Calculated properties

formula; symmetry; case; functional; Ead (intact H2, r2SCAN) [eV]
BiTiNbO6; Pna21; (210) surface; DFT-r2SCAN; -0.14